First-principles data

With optB88-vdW, we obtain for N5Ti2V2Zr(110) [I4/mmm] (slab thickness = 8.5 Å) (remark: doubtful: it includes the strain energy of another functional's geometry) a specific surface energy of 1.40 J m⁻². Calculations on SrSn4 [Cmcm] with DFT-PBEsol (remark: doubtful: it relaxed to a cell whose proportions differ from the given one's by over 8%) yield a DOS within ~0.2 eV of EF of 0.541 states/eV per atom. With DFT-PBEsol, we obtain for neutral interstitial N in NbRu6Ti5 [Immm] (24-atom simulation cell, with respect to the elemental phases) a formation enthalpy of -0.51 eV. With hybrid DFT (HSE06), we obtain for As4Ca3In2 [C2/m] a ρ of 4.248 g/cm^3, a mean nearest-neighbor separation of 2.724 Å, a length of lattice vector a of 14.23 Å, a lattice constant b of 4.226 Å, a unit-cell parameter c of 10.83 Å and a conventional unit cell angle β of 128.8 deg. Experiment gives As4Ca3In2 (orthorhombic) a density of 4.69 g/cm³ (calculated from X-ray cell). With DFT-PBEsol, we obtain for neutral interstitial O in AlAu2Mn [P63/mmc] (32-atom supercell) a DOS within ~0.4 eV of EF of 0.344 states/eV per atom, a spin polarization near the Fermi level of -7.05 % and a largest local spin magnetic moment μ_spin of 4.058 Bohr magnetons. Calculations on N2TeU2 [I4/mmm] with BLYP yield a DOS within ~0.2 eV of EF of 1.250 states/eV per atom, a spin polarization near the Fermi level of 98.69 % and a largest local spin magnetic moment μ_spin of 1.925 Bohr magnetons. Calculations on As2Te3 [P-1] with PBE0 yield a calculated widest band gap in the vicinity of the Fermi level of 0.943 eV and a calculated occupied-unoccupied gap of 0.943 eV. As measured, As2Te3 (C2/m) has a band gap of 1.0 eV (298 K). With BEEF-vdW, we obtain for a Pb-on-Ti substitution in Al3N4Ti [I4/mmm] (12.5% Pb substitution) a DOS within ~0.4 eV of EF of 0.309 states/eV per atom.